{"compound": "Ta₂CSb₂", "space_group": "P3̄m1, #164", "method": "DFT-r2SCAN", "shear modulus [GPa]": 31, "elastic modulus [GPa]": 78}
{"compound": "NbHf₄Sc₃N₈", "space_group": "P4/mmm, #123", "method": "DFT-r2SCAN", "shear modulus [GPa]": 177, "elastic modulus [GPa]": 433}
{"compound": "Fe₈MoO₂₈P₇", "space_group": "P1, #1", "method": "r2SCAN+U", "shear modulus [GPa]": 43, "elastic modulus [GPa]": 115}
{"compound": "Cd₂Pb₃S₃F₄", "space_group": "C2, #5", "method": "DFT-r2SCAN", "shear modulus [GPa]": 20, "elastic modulus [GPa]": 51}
{"compound": "MoBa₂₉O₃₂", "space_group": "Cmmm, #65", "method": "DFT-r2SCAN", "shear modulus [GPa]": 32, "elastic modulus [GPa]": 82}
{"compound": "Ba₃K₂Sb₃", "space_group": "P6₃/mcm, #193", "method": "r2SCAN+rVV10", "shear modulus [GPa]": 10, "elastic modulus [GPa]": 26}
{"compound": "CsTi3O6", "space_group": "Cm", "method": "DFT-r2SCAN", "shear modulus [GPa]": 30, "elastic modulus [GPa]": 78}
{"compound": "ScGe₃", "space_group": "Cmcm, #63", "method": "DFT-PBEsol", "shear modulus [GPa]": 60, "elastic modulus [GPa]": 146}
{"compound": "Zr3Ge4SbTe", "space_group": "Amm2", "method": "DFT-r2SCAN", "shear modulus [GPa]": 52, "elastic modulus [GPa]": 121}
{"compound": "HfScCaN₃", "space_group": "P3₁12, #151", "method": "DFT-r2SCAN", "shear modulus [GPa]": 143, "elastic modulus [GPa]": 341}
{"compound": "CdMgGe₂AsP₃", "space_group": "P1, #1", "method": "r2SCAN+rVV10", "shear modulus [GPa]": 35, "elastic modulus [GPa]": 90}
{"compound": "Cu₃Ba₄O₇", "space_group": "P4₂/mmc, #131", "method": "r2SCAN+U", "shear modulus [GPa]": 41, "elastic modulus [GPa]": 106}
{"compound": "Ir₂ScY", "space_group": "Fm3̄m, #225", "method": "DFT-r2SCAN", "shear modulus [GPa]": 31, "elastic modulus [GPa]": 86}
{"compound": "titanium orthosilicate", "space_group": "Cmcm, #63", "method": "DFT-r2SCAN", "shear modulus [GPa]": 84, "elastic modulus [GPa]": 207}
{"compound": "RhAl₄F₁₅", "space_group": "R3̄, #148", "method": "DFT-r2SCAN", "shear modulus [GPa]": 62, "elastic modulus [GPa]": 132}
{"compound": "YScPd2", "space_group": "Fm-3m", "method": "DFT (LDA)", "shear modulus [GPa]": 28, "elastic modulus [GPa]": 78}